Simulation summary

When Fe4CoAl (P4/mmm) is calculated with r2SCAN, the atomic volume is 11.9 Å³/atom. When ordered Mg0.6Hg0.4S (I-4m2) is calculated with derived from a search for surface states (r2SCAN+rVV10), the bulk bandgap retention at the surface with a semilocal functional is 100 %. We ran r2SCAN on the (110) Be26SbSe27 surface (F-43m) and found that its γ_surf is 0.38 J m-2. When the (11-1) surface of Ag2Al2Te3Se (C2) is calculated with r2SCAN+rVV10, the E_vac − E_CBM (semilocal DFT) is 3.72 eV and the ionization potential (semilocal DFT) is 5.47 eV. When CdSb2Se4 (C2/m) is calculated with HSE06, the calculated band gap is 1.42 eV. When MgGa2SiN4 (Pmn21) is calculated with DD-r2SCANH with spin-orbit coupling, the calculated band gap is 5.21 eV. When ZnGa2S4 (P-42m) is calculated with an optimally tuned hybrid (PBE-based), the tuned fraction of short-range exact exchange is 29.7 % and the quadratic spread of the Wannier function used to tune the functional is 1.99 Å². We ran r2SCAN on Ta13W3 (Pm-3m) and found that its heat of formation is -0.03 eV per atom. When Sc3As2S (P-3m1) is calculated with r2SCAN, the modulus of rigidity (G) is 65 GPa and the elastic modulus is 159 GPa. We ran r2SCAN on LaPt8 (I4/mmm) and found that its compression modulus is 203 GPa. We ran PBEsol on Re2N (P63/mmc) and found that its calculated density is 18.95 g/cc, its ΔE vs. competing phases is 29 meV/atom and its electronic density of states at the Fermi level N(E_F) is 0.37 per eV per atom. We ran r2SCAN on the (100) Ag8MnGa7O16 surface (C2/m) and found that its γ_surf is 0.74 J m-2.